We ran DD-PBE0 on HSE06 geometries on the Nᵢ–Si(Al) center in 2H-aluminum nitride (charge +1, spin 1/2, about Cs symmetry, nucleus: Al with 4 N at 1.87 to 1.89 Å, 4.21 Å from the atom with the most spin, mean of 2 alike) (remark: the isotropic part lacks core polarization) and found that its isotropic hyperfine parameter a for ²⁷Al is 3.78 MHz and its b(²⁷Al) = (A_∥ − A_iso)/2 is 0.51 MHz. When Ga on Al's site next to Ge on Al's site in α-Al2O3 (space group R-3c) (charge 0, spin 1/2, about C3 symmetry, nucleus: Al with 6 O at 1.84 to 1.99 Å, 3.47 Å from the atom with the most spin, mean of 3 alike) is calculated with DD-PBE0 on HSE06 geometries (remark: this charge is never the stable one; the isotropic part lacks core polarization), the isotropic hyperfine parameter a for ²⁷Al is 3.01 MHz and the b(²⁷Al) = (A_∥ − A_iso)/2 is 0.73 MHz.